{"formula": "GeRh4TiZn2", "sg": "I4mm", "xc": "r2SCAN", "density of states within about 0.4 eV of the Fermi level [states/eV per atom]": 0.307, "energy relative to the P4/mmm order with 100% unlike pairs [meV/atom]": -7.898}